SiGe [F-43m], recoiling Ge atom, bonded to 4 Si, 144-atom cell at 0 K, kicked along [-0.2 -1 -0.57], 29° from pointing at a bonded neighbour, on a line that passes 1.2 Å from the Si atom 2.1 Å ahead, one trajectory after a recoil of 22.6 eV; r2SCAN molecular dynamics; time at which the potential energy reaches its maximum: 148.6 fs; distance of the primary knock-on atom (PKA) from its initial position when the potential energy is highest: 3.65 angstrom; shortest Ge-Ge interatomic distance in the supercell during the trajectory: 2.02 angstrom; Ge–Si distance of closest approach in the simulation cell: 1.79 angstrom; shortest Si-Si interatomic distance in the supercell during the trajectory: 2.26 angstrom